Task: estimate the HSE06 result for an As vacancy with added N near the Al2O3/Ga-terminated GaAs(001) interface (1.7 Å from interface 1 into the GaAs, whose upper (001) face is cation-terminated and abuts Al2O3) (remark: one site in one model; one charge is only metastable; this method missed its lab check).
Answer: transition level above valence band of GaAs (0/-1) 1.27 eV